Computed values

When ScVP₂O₈ (C2/m) is calculated with r2SCAN+U shifted to the HSE06 gap, the b-axis refractive index at 589 nm is 1.74, the principal refractive index at 589 nm (axis inclined 7° to c) is 1.80 and the refractive index at 589 nm nearly normal to the bc plane is 1.88. When Ir₃RhNb₂ (Cmmm) is calculated with r2SCAN, the Re(ε) at 633 nm is 11 and the Im(ε) at 633 nm is 41. We ran r2SCAN+rVV10 shifted to the HSE06 gap on As₂Se₃ (Pnma) and found that its calculated onset energy in excess of the band gap Eg is 0.12 eV, its threshold energy for direct absorption of 10 per micrometer is 1.78 eV, its optical absorption coefficient for vertical transitions at a wavelength of 589 nm is 23 per μm and its theoretical maximum power conversion efficiency of a 0.5 μm thick solar cell from direct absorption is 28.5 %. We ran r2SCAN on Zn₂AgMg (I4̄m2) and found that its L* value is 90, its CIE 1976 a* coordinate is -1, its b* (CIELAB color) is 1 and its C* is 1.